DFT results

r²SCAN predicts that Cr2MnNiO6 [R3] has a net moment of 0.70 μB per atom.